DFT results

Task: estimate the LDA result for KTlBr2 (P4/mmm).
Answer: net magnetic moment μ 0.00 μB/atom